Simulation summary

formula	system	method	remark	result
tetragonal CuAlSe2 (103)/tetragonal AgGaS2 (103), lattice match 2	-	r2SCAN+rVV10	not checked against measurements	VBO (film − the substrate) 0.71 eV; CBO (film − the substrate) 0.65 eV
SiO2/4H-SiC(0001) interface with La on the Si site	1.74×10¹⁴ per cm²	DFT (r2SCAN)	energies inside the oxide are probably several eV too high; an idealized interface; this method failed its lab check	ΔE(X_Si, 4H-SiC bulk) vs. main interface site 5.35 eV; ΔE for Si-site substitution in atomic layer 5 of 4H-SiC, referenced to the main interface site 5.22 eV; ΔE for Si-site substitution in atomic layer 3 of 4H-SiC, relative to the main interface site 4.50 eV; substitutional site energy on the Si site at the interface, relative to the main interface site 0.00 eV; energy at the Si site in bulk SiO2 relative to the main interface site 2.57 eV